hexagonal Zr₄InO₂Se [P6̄m2] by DFT-PBEsol -> lowest ω_opt(Γ) (< 0 if imaginary) 72.10 cm-1, basal-plane resistivity due to electron-phonon scattering at 300 K 105.2 micro-ohm cm, phonon-induced electrical resistivity in the c direction at 300 K 161.5 micro-ohm cm, mean free path l_e of conduction electrons at 300 K 1.547 nm
cubic LiNi₃ [Pm3̄m] by PET-OMat-S (machine-learned potential) -> mean atomic volume 10.7 Å^3/atom
monoclinic Ru₂As₃P [Pm] by DFT-HSE06 -> calculated bandgap 0.85 eV
Nb2Se3Te [P-6m2] by DFT (LDA) (remark: doubtful: it includes the strain energy of another functional's geometry) -> ΔE_f -0.76 eV atom⁻¹
AuInGeO4 [I-4], on the lattice of AgInGeO4 by DFT-PBEsol -> ⟨d_NN⟩ 1.889 Å, average distance from the Au site to its 4 nearest neighbors 2.331 Å
orthorhombic HfWPt₄ [Pmmm] by vdW-DF-cx -> mean atomic volume 15.8 Å^3/atom
hexagonal NbAu₂ [P6/mmm], external pressure of 8 GPa by DFT-r2SCAN -> relative volume variation -3.646 %
cubic W₃Mo₅ [Im3̄m] by DFT-PBEsol -> resistivity ρ at 300 K 5.8 micro-ohm cm